m-ZrO2(-111) hydroxylated with 4.5 bridging OH nm⁻², reaction [C4H9O]* + Ru(tmm)(CO)3 → [C4H9O]Ru(tmm)(CO)2* + CO (Ru(tmm)(CO)3 = tricarbonyl(trimethylenemethane)ruthenium) at a full inhibitor layer of butanal (bound by butanal + H* → C4H9O*; 3.0 per nm²), less one molecule per cell,, slab cell with a surface area of 1.33 nm² by ωB97M-V//r²SCAN+rVV10 (remark: not checked against measurements; an unconfirmed saddle) -> energy of the transition state with respect to the separated reactants 0.82 eV, Ea from the adsorbed state 1.89 eV
gas-phase reaction Te(NiPr2)2 → TeH(NiPr2) + iPrN=CMe2 by r²SCAN-D4//PBE0-D3(BJ) (remark: not checked against measurements) -> reaction enthalpy at 298 K 39.7 kJ/mol
SiO2 on Si0.75Ge0.25(001) strained to Si, O atom (bonded to 1 H at 1.00 Å and 2 Si at 1.82 to 1.83 Å; bonded to the added H; at the interface) at interstitial H (charge +1; 1.0 Å into the amorphous SiO2 from the interface) in a stack by PBEsol ΔSCF on HSE06 geometries (remark: atoms' shifts narrowly missed their lab check; one small model of the interface; the alloy is an ordered stand-in) -> O 1s core-level shift relative to the same atom in the defect-free structure 2.62 eV, O 1s core-level shift in the initial-state approximation, with respect to the same atom in the absence of the defect 2.40 eV, contribution of final-state screening to the oxygen 1s XPS shift compared with the same atom without the defect 0.22 eV
reaction MoO(acac)2(OH)* → MoO2(acac)2* + H* on Mo(321), acac: acetylacetonate by RPBE//rev-vdW-DF2 -> activation energy from the adsorbed reactant 0.42 eV